Computed values

Within rev-vdW-DF2, CsCl-type RuSi(110) slab with Ru/Si termination and a C$_6$H$_6$ adsorbate layer (supercell area of 1.7 nm²) (remark: at best metastable in rev-vdW-DF2; a forced packing, past saturation) is found to have a surface work function at 2.9 adsorbates/nm² of 4.14 eV and a mean Bader partial charge summed over each adsorbate, at 2.9 adsorbates per square nanometer of -0.59 e. gaseous MoCl5(NHMe) (name: pentachloro(methylamido)molybdenum) was studied in ωB97M-V//ωB97X-D3(BJ), where its contribution of nitrogen 2p atomic orbitals to the molecular orbital that loses an electron on vertical ionization equals 43 %, its contribution of chlorine 3p atomic orbitals to the molecular orbital that loses an electron on vertical ionization equals 38 %, its contribution of molybdenum 4d atomic orbitals to the molecular orbital that loses an electron on vertical ionization equals 10 %, its contribution of hydrogen 1s atomic orbitals to the molecular orbital that loses an electron on vertical ionization equals 6 % and its rms radius of the hole orbital for vertical ionization equals 2.1 Å. an O vacancy near the interface of amorphous Al2O3 on amorphous InGaZnO4 (0.4 Å into the amorphous Al2O3 from interface 2) was studied in HISS (remark: one site in one model; shallow levels aren't counted; includes a wider rearrangement of the stack; a lower structure may be missing), where its q for E$_{VBM}$ ≤ E$_F$ ≤ E$_{CBM}$ in a-InGaZnO$_4$ equals 2 e. the step in which adsorbed N$_2$H$_4$ and adsorbed F react to give adsorbed NH$_2$NH and adsorbed HF on Rh(111) was studied in harmonic transition-state theory on rev-vdW-DF2 (remark: this method missed its lab check on barriers; a lower minimum than the products' lies just after the saddle), where its log10 of the reverse rate constant in s⁻¹ at 300 °C, per site at unit coverages equals 9.5. The reaction Si-H + H2O → Si-OH + H2 of one molecule with one Si-H bond in amorphous Si$_{46}$N$_{32}$C$_{26}$H$_{28}$ (SiCN:H, [H] = 21 at.%) (at a representative 1.49 Å Si–H bond, with the attacked Si coordinated by 1 H, 1 N and 2 C, and the leaving H by 1 Si) was studied in r2SCAN+rVV10 (remark: barely checked against measurements; the glass is a bond-switching model; this glass's gap and easiest reactions may be those of defects; probably about 0.2 eV too low, to judge by coupled cluster on molecules), where its transition state energy E$_{TS}$ (referenced to the free gas and pristine glass) equals 1.35 eV. Within r2SCAN+rVV10 + harmonic transition-state theory on rescaled rev-vdW-DF2 geometries and vibrations, migration of the B atom from a deeper site toward the Al-terminated (100) surface of RuAl (1.4 B atoms/nm², from the lowest-energy site at a depth of 2.15–4.3 Å to the lowest-energy site within 2.15 Å below the surface) (remark: not checked against measurements) is found to have a decadic logarithm of the 200 °C rate coefficient in s⁻¹ of 0.7, a decadic logarithm of the 300 °C rate coefficient in s⁻¹ of 2.9 and a decadic logarithm of the 400 °C rate coefficient in s⁻¹ of 4.4. the F-43m InAs host with bismuth incorporated at 3.12% of the arsenic lattice positions (5.6×10²⁰ cm⁻³) (neutral dopants in a periodic supercell, lattice constants fixed at the undoped r2SCAN+rVV10 values, without SOC) was studied in r2SCAN (remark: not checked against measurements), where its host-band free-carrier count per dopant equals 0.00. Within LAK on r2SCAN geometries, an In atom (bonded to 6 O at 2.06 to 2.45 Å) (the higher in coupling of 2 such) in amorphous mixed oxide of indium, gallium and zinc in the atomic proportions 2:2:1 (pristine structure from quench run 6) (remark: such values missed their lab check, which had only other elements; a learned potential made the glass) is found to have a ¹¹⁵In nuclear quadrupole coupling constant (C_Q) of 339 MHz. Within HSE06 (relaxed in HSE06), an O vacancy in amorphous In-Ga-Zn oxide (In:Ga:Zn = 4:1:1) (174-atom sample no. 7) (remark: a learned potential made the glass; not checked against measurements; the RPA puts such levels lower in energy; corrected for the glass's own relaxation) is found to have an E$_C$ − ε(+2/0) with each charge state at its lowest-energy site of -0.36 eV. a missing Si atom near the interface of SiO$_2$ with Si(001) (model 3) (8.8 Å into the Si from interface 2, Si coordination 4) was studied in r2SCAN (remark: one site in one model; the same calculation in HSE06 missed its lab check), where its effective U for charge state +1 equals 0.25 eV. A vacancy of O next to a vacancy of Sc in cubic Sc2O3 in Ia-3 (charge -1, on the Sc site with 6 O at 2.08 to 2.16 Å, atom: Sc with 5 O at 1.97 to 2.13 Å, 2.3 Å from the defect) was studied in HSE06 ΔSCF on r2SCAN geometries (remark: such values missed their lab check, which had only other elements), where its Sc 2p binding energy shift with respect to the corresponding site in the pristine bulk equals -0.39 eV and its Sc 2p BE shift referenced to the mean over Sc sites in the pristine host equals -0.42 eV. the gas-phase reaction [InH2(NEt2)]2 → 2 InH2(NEt2) was studied in ωB97M(2)//PBE0-D3(BJ) (remark: not checked against measurements), where its dissociation enthalpy at 298 K equals 210.0 kJ mol⁻¹. an O vacancy in amorphous In-Ga-Zn oxide (In:Ga:Zn = 4:2:3) (168-atom sample no. 3) was studied in HISS + transition-state theory with r2SCAN prefactors (remark: a learned potential made the glass; not checked against measurements; corrected for the glass's own relaxation), where its activation energy of the defect's diffusivity at charge +2, 100 to 400 °C equals 1.78 eV and its log10 of the pre-exponential factor of the diffusion coefficient in cm²/s, q = +2, from 100 to 400 °C equals -0.8. the intermediate in the aqueous cleavage of the Si-H bond of SiH2(GeH3)-H (a cluster model of SiGe) by F⁻ (3 further explicit waters, etchant at 1 mol/L, associative path; at this point: adduct) was studied in B3LYP-D4/C-PCM, where its Si-H bond distance (bond to the leaving group) equals 1.487 Å, its length of the new Si-F bond equals 1.898 Å and its angle between the newly formed bond and the leaving-group bond equals 87 deg. the gas-phase dissociative ionization e⁻ + IrClBr3 → IrBr3⁺ + Cl + 2 e⁻ was studied in PBE0-D3(BJ)//ωB97X-D3(BJ) (remark: not checked against measurements; a ground state's spin is unsure), where its thermodynamic threshold energy at 0 K equals 11.33 eV. the gas-phase ligand exchange NiCp2 + AlH3 → NiHCp + AlH2Cp was studied in transition-state theory with Eckart tunneling on ωB97M-V//ωB97X-D3(BJ) (remark: not checked against measurements; in ωB97M-V at 300 °C it's limited by the products' separation, so only an upper bound; overstated, as the saddle lies below the reactants), where its base-10 logarithm of the limiting high-pressure rate constant k$_∞$ in cm³ molecule⁻¹ s⁻¹ at 100 °C equals -18.2, its base-10 logarithm of the limiting high-pressure rate constant k$_∞$ in cm³ molecule⁻¹ s⁻¹ at 200 °C equals -15.7, its base-10 logarithm of the limiting high-pressure rate constant k$_∞$ in cm³ molecule⁻¹ s⁻¹ at 300 °C equals -14.1 and its base-10 logarithm of the limiting high-pressure rate constant k$_∞$ in cm³ molecule⁻¹ s⁻¹ at 400 °C equals -13.3. Within r2SCAN+rVV10, restructured a-Al$_2$O$_3$ with OH groups after adsorption of 1.8 HCl molecules per nm² (1.11 nm² supercell) (remark: a rebuilt layer, which a real surface needn't reach; one patch of a glass that a learned potential made) is found to have a vacuum level shift relative to the unmodified surface, referenced to the electrostatic potential deep in the slab of 0.73 eV. the reaction AlH2(EtCp)* → AlH2* + (EtCp)* on Al/Ni-terminated NiAl(110) was studied in optB88-vdW//rev-vdW-DF2 (remark: the same calculation in rev-vdW-DF2 missed its lab check; the saddle has no imaginary mode on a rigid slab; the barrier may be far too high, as the path may not begin at the reactant's lowest pose; DFT didn't follow the whole path; the saddle is mainly another motion than the bond's breaking), where its forward barrier E$_a$,fwd, referenced to the adsorbed reactant equals 0.72 eV and its transition-state level on the energy profile, with the gas-phase reactant as zero equals -1.45 eV. gaseous Ni(PH3) (name: (phosphine)nickel) was studied in ωB97M-V//ωB97X-D3(BJ) (remark: not checked against measurements), where its negative-ion vertical detachment energy equals 0.91 eV. Within ωB97M-V//ωB97X-D3(BJ), gaseous TiF4(CO) (name: carbonyltetrafluorotitanium) is found to have a contribution of fluorine 2p atomic orbitals to the molecular orbital that loses an electron on vertical ionization of 51 %, a contribution of carbon 2s atomic orbitals to the molecular orbital that loses an electron on vertical ionization of 28 %, a contribution of carbon 2p atomic orbitals to the molecular orbital that loses an electron on vertical ionization of 14 %, a contribution of oxygen 2p atomic orbitals to the molecular orbital that loses an electron on vertical ionization of 4 % and an rms radius of the hole orbital for vertical ionization of 1.8 Å. the reaction Sc(MeCp)2* → Sc(cyclo[C(CH2)CHCHCHCH])(MeCp)* + H* on Al/Sc-terminated Al3Sc(111) was studied in rev-vdW-DF2 (remark: this method missed its lab check), where its forward barrier E$_a$,fwd, referenced to the adsorbed reactant equals 1.24 eV. the reaction Ta(CH3O)5(g) + 2 SiHCl3(g) → TaSi2(s) + 5 CO(g) + 11/2 H2(g) + 6 HCl(g) was studied in r2SCAN+rVV10//rev-vdW-DF2 (remark: this method missed its lab check, putting depositions too far uphill), where its electronic contribution to the reaction energy equals 16.21 eV, its thermodynamic driving force as ΔG of reaction at 200 °C, each gas at 1 bar equals 5.88 eV, its thermodynamic driving force as ΔG of reaction at 300 °C, each gas at 1 bar equals 4.12 eV and its thermodynamic driving force as ΔG of reaction at 400 °C, each gas at 1 bar equals 2.35 eV. The reaction O-H* + SiMe3Cl → O-SiMe2Cl* + CH4 (first ligand exchange) on amorphous SiO$_2$ with a surface OH concentration of 4.1 per nm² (1.45 nm² supercell) was studied in transition-state theory on HSE06-D3(BJ)//r2SCAN+rVV10 (remark: r2SCAN+rVV10 missed its lab check on barriers; one patch of a glass that a learned potential made), where its log10 k (s⁻¹) for barrier crossing from the adsorbed state, 400 °C equals -3.7. A C atom (bonded to 3 H and C; 4.3 Å above the adsorbate-free surface's top heavy atom) of intact adsorbed tBuCOOH on bare TiN(100) (coverage 0.86 per nm²) was studied in PBEsol ΔSCF on r2SCAN+rVV10 geometries (remark: not checked against measurements; at best metastable, as a reacted form is lower; the hole is probably overscreened in this small cell; a charge-transfer final state, so the main line may lie higher), where its core-level C 1s binding-energy shift (relative to C bonded to 3 H and C in gaseous tBuCOOH, after adding the adsorbate-free surface's work function) equals -1.84 eV. gaseous CoH2Cl (name: chlorodihydridocobalt) was studied in ωB97M-V//ωB97X-D3(BJ) (remark: not checked against measurements; unsure, as CCSD(T) disagrees; a ground state's spin is unsure; a species has a lower, rearranged form), where its EA_adiab equals 3.43 eV. Carbon trapped by the nickel vacancy in Ni$_3$Al in Pm$\bar{3}$m (C coordinated by 5 Ni, vacancy formation energy included, referenced to diamond and elemental Ni) was studied in r2SCAN+rVV10 on rescaled r2SCAN geometries (remark: not checked against measurements; run without spin, though r2SCAN would give the crystal moments), where its heat of solution without zero-point correction equals 1.21 eV. Within r2SCAN+rVV10, a polar o-phase (Pca21) ZrO$_2$ (101) film with 16 layers of metal ions and vacuum on both sides (uncapped clean surfaces, c-axis polar, sides named for the polarization inherited from the bulk on cutting) (remark: not checked against measurements; the film left that phase as it relaxed, and what it became depends on the search) is found to have an average bond length d$_{avg}$ of O coordinated to 2 metal atoms at the surface with positive polarization charge of 2.03 Å, an average Bader charge of 2-fold coordinated O on the positive polar surface of -1.26 e, an average bond length d$_{avg}$ of O coordinated to 3 metal atoms at the surface with positive polarization charge of 2.12 Å and an average Bader charge of 3-fold coordinated O on the positive polar surface of -1.32 e. An ordered monolayer of the alcohol C4H10O (R-OH → RO* + ½ H2, R = butyl) on pristine (0001) facet of Ru was studied in BEEF-vdW on rev-vdW-DF2 geometries (remark: not checked against measurements; a small difference, which magnifies errors), where its ΔE$_{rxn}$ per additional molecule for a coverage change from 3.97 to 4.54 nm⁻² (exothermic if negative) equals 0.0 eV and its ΔE$_{rxn}$ per additional molecule for a coverage change from 4.54 to 5.29 nm⁻² (exothermic if negative) equals -0.4 eV. Within ωB97M-V//ωB97X-D3(BJ), gaseous AlClBr2 (name: dibromochloroaluminium) is found to have an Al 3s weight in the excess-electron MO of the relaxed anion of 37 %, an Al 3p weight in the excess-electron MO of the relaxed anion of 26 %, a Br 4p weight in the excess-electron MO of the relaxed anion of 20 %, a Cl 3p weight in the excess-electron MO of the relaxed anion of 8 %, a weight of the relaxed anion's excess-electron orbital outside the span of the occupied free-atom shells of 9 % and a r.m.s. radius of the attached electron's orbital in the geometry-optimised anion of 2.1 Å. YRhGe in Pnma (r2SCAN-relaxed structure, b < a < c) was studied in r2SCAN + Boltzmann transport with a constant mean free path (remark: this method missed its lab check; the bands' parts of the mean Hall coefficient nearly cancel, so unequal scattering could change even its sign), where its 295 K ordinary Hall coeff. (low field, B along a, − for electrons, + for holes) equals 3.08 ×10⁻¹⁰ m³/C, its ordinary Hall coefficient for B ∥ b and ω$_{cτ}$ ≪ 1 at 295 K (R$_H$ < 0 for electrons) equals 2.17 ×10⁻¹⁰ m³/C, its R$_H$ (ordinary, B → 0, B ∥ c, T = 295 K, negative if electron-like) equals -4.30 ×10⁻¹⁰ m³/C and its direction-averaged ordinary low-field Hall coefficient R$_H$ at 295 K (negative for electrons) equals 0.316 ×10⁻¹⁰ m³/C. aqueous-phase scission of the zirconium–oxygen bond in ZrF$_3$-OZr(OH)$_3$ (a molecular model for ZrO$_2$) by the OH⁻ ion (1 M etchant, +3 explicit H2O, hydrolytic cleavage) was studied in PBE0-D3(BJ)/SMD//B3LYP-D4 (remark: this method missed its lab check; the change with temperature is unreliable; the metal has fewer neighbors than in many solids, so may react far more easily than its film; the metal may hold too few waters; ωB97M-V's barriers on metals are below measured ones; forms with a further bridge, which can be much lower, were left out), where its base-10 logarithm of the per-bond Eyring rate in s⁻¹ at 80 °C and an etchant concentration of 1 mol L⁻¹ equals 4.6. An In atom (bonded to 6 O at 2.05 to 2.49 Å) in amorphous mixed oxide of indium, gallium and zinc in the atomic proportions 10:1:1 (pristine structure from quench run 4) was studied in r2SCAN (remark: such values missed their lab check, which had only other elements; a learned potential made the glass), where its ¹¹⁵In nuclear quadrupole coupling constant (C_Q) equals -203 MHz and its asymmetry parameter of the nuclear quadrupole interaction equals 0.74.